{"compound": "MnS", "space_group": "I4/mmm", "method": "LDA", "D(E) averaged from about 0.4 eV below to about 0.4 eV above EF [states/eV per atom]": 0.758, "spin polarization near the Fermi level [%]": -26.93, "largest local magnetic moment (spin contribution) [Bohr magnetons]": 3.609, "experiment": "MnS (α, Fm-3m): ordered moment = 5 μB (for Mn, low temperature, neutron diffraction)"}
{"compound": "SnPt2Se6", "space_group": "P-3m1", "system": "antimony on the selenium site (Sb_Se) (site 2 of 3), dopant: Sb, 16.7%", "method": "r2SCAN+D3(BJ)", "D(E) averaged from about 0.4 eV below to about 0.4 eV above EF [states/eV per atom]": 0.234}